First-principles data

ruthenium tetroxide (C2/c, monoclinic) was studied in r2SCAN+D3(BJ), where its lattice constant a equals 9.142 Å, its lattice constant b equals 4.307 Å, its lattice constant c equals 8.270 Å, its density equals 3.767 g/cm³ and its β of the conventional cell equals 116.7 °. When it is measured, the density is 3.29 g/cm³ (monoclinic, 298 K). Within GFN1-xTB (tight binding), Nb7Cu (I4/mmm, tetragonal) (+3.6% shear strain between [001] and [100]) is found to have an energy relative to the unstrained cell of 3.476 meV/atom and a shear stress of 1.726 GPa.